First-principles data

Task: estimate the r2SCAN molecular dynamics result for one impact of a neutral 4 eV Xe atom on Pt(111) without adsorbates (incident at 45° from the normal, on a line that passes 0.97 Å from Pt at the top and 1.34 Å from Pt at the top, slab at 0 K) (remark: one trajectory, not a mean).
Answer: total kinetic energy of the atoms remaining at the end of the 455 fs trajectory 0.44 eV, ΔE_pot at end of run (455 fs) 0.70 eV and energy transferred to the surrounding solid, modelled by damping, over the full 455 fs trajectory 0.33 eV